Calculated properties

compound  space group  case  theory  remark  result
Si(100)-2×1 surface saturated with H–Si–Si–OH dimers, all oriented the same way within a row  -  O atom (bonded to C and Hf; accepting an H bond from O; one of 4 alike) of intact adsorbed Hf(OMe)4, coverage = 0.85/nm2  HSE06 ΔSCF on r²SCAN+rVV10 geometries  its lab check passed, but had no case like this  E<sub>B</sub>(O 1s) (adsorbate-free surface E<sub>vac</sub> = 0, calibrated to one experimental line) 535.93 eV
beta-gallium(III) oxide  -  substitutional lithium on the gallium site (LiGa), 1 × 10²⁰ defects per cm³ on tetrahedral gallium sites, each of charge -2, excluding scattering by free electrons and holes  r²SCAN + T-matrix and Boltzmann transport  this method missed its lab check on dopants that give free carriers; the change in the bonds probably reaches beyond the atoms calculated; the longest shear waves are probably too slow  ⟨τ<sub>ph</sub>-def⁻¹⟩ at 1 THz (mass difference only) 0.061 ns⁻¹
Rh(CH<sub>2</sub>CHCH<sub>2</sub>)(ads) → Rh(CH<sub>2</sub>CHCH)(ads) + H(ads) on the Rh(111) surface  -  -  harmonic transition-state theory on r²SCAN+rVV10//rev-vdW-DF2  the same calculation in rev-vdW-DF2 missed its lab check on barriers; the slab's lower magnetic state isn't used  200 °C forward rate constant, log10(k/s⁻¹) 8.5; 300 °C forward rate constant, log10(k/s⁻¹) 9.1; 400 °C forward rate constant, log10(k/s⁻¹) 9.5; log10 of the reverse rate coefficient in s⁻¹ per surface site at 300 °C, for unit coverages of the reacting species 5.6
ZnInGaO4  R3m  B on Zn's site, ordered model, charge +1, no free-carrier scattering, 1e20 defects/cm³, averaged over directions  r²SCAN + T-matrix and Boltzmann transport  this method missed its lab check on dopants that give free carriers; the real, disordered material conducts heat much less well  lattice thermal conductivity κ<sub>L</sub> at room temperature in the mass-only approximation for defect scattering 23.2 W/(m·K)